Calculated properties

When an In atom (bonded to 6 O; 3.15 Å from the defect) at interstitial H (charge -1; as a hydroxyl; nearest metals Ga at 2.4 Å, Ga at 2.4 Å, Zn at 2.5 Å, In at 3.1 Å and In at 3.2 Å) in InGaZnO4 (amorphous, quench rate = 3 K/ps) is calculated with HSE06 on r2SCAN geometries (remark: such values missed their lab check, which had only other elements; a learned potential made the glass; metals trap two of the electrons, and in HSE06 such forms are almost never as stable as charge +1; includes a lasting rearrangement of the glass), the ¹¹⁵In quadrupole coupling C_Q (eQV_zz/h) is 275 MHz.